DFT results

According to DFT (r2SCAN), TiMoB4 (space group P6/mmm) has a D_calc of 6.03 g/cm³, an E_hull (compound itself excluded from the hull) of 71 meV atom⁻¹, a cohesive energy of 6.56 eV per atom and a D(EF) of 0.36 per eV per atom.